the reaction CH2C(O)CHC* → CHC(O)CHC* + H* on Mo(110) by rev-vdW-DF2 (remark: not checked against measurements) -> reaction energy (each species adsorbed separately) 0.02 eV
CCHCHC(CH)CHC* → CCHCHC(C)CHC* + H* on Ru(0001) by rev-vdW-DF2 (remark: not checked against measurements) -> reaction energy (each species adsorbed separately) -0.23 eV
the reaction W(C2H5)F2* → WF2* + C2H5* on W(110) by rev-vdW-DF2 (remark: this method puts whole depositions too far uphill) -> reaction energy (each species adsorbed separately) -0.37 eV
BCl₃* → BCl₂* + Cl* on Rh(111) by rev-vdW-DF2 (remark: not checked against measurements) -> reaction energy (each species adsorbed separately) -0.78 eV
the reaction cyclo[CCH2CH2CHCHCH2CH2CH]* + O* → cyclo[CCH2CH2CHCCH2CH2CH]* + OH* on Ir(111) by RPBE//rev-vdW-DF2 (remark: not checked against measurements) -> reaction energy (each species adsorbed separately) -0.08 eV
methylated amorphous SiO₂ with 2.8 × 10¹⁴ Si-CH₃/cm² and 1.4 × 10¹⁴ OH/cm² (SiOCH model), reaction OH* + BuPO3H2 → O2P(OH)Bu* + H2O (BuPO3H2 = butylphosphonic acid), 1.45 nm² cell by r2SCAN+rVV10 (remark: not checked against measurements; one patch of a glass that a learned potential made; the slab may have a lower form) -> reaction energy (from the separated reactants to the adsorbed products) -0.85 eV, reaction energy (from the separated reactants to the separated products) -0.32 eV, reaction energy (from the separated reactants to the separated products, with the surface annealed) -0.48 eV, desorption energy of the gaseous product 0.53 eV
pristine Cu(111), reaction Hf(OtBu)4 → Hf(OtBu)3* + OtBu* (Hf(OtBu)4 = tetrakis(tert-butoxo)hafnium) at a full inhibitor layer of butanethiol (bound by BuSH → C4H9S* + ½ H2; 6.1 per nm²), 1.48 nm² cell by rev-vdW-DF2//r2SCAN+rVV10 (remark: not checked against measurements; a product has no bond to the surface, and might desorb; a surface atom is drawn up, over an unknown barrier; includes a rearrangement of the surface; the inhibitors move aside, over an unknown barrier) -> reaction energy (from the separated reactants to the adsorbed products) 1.82 eV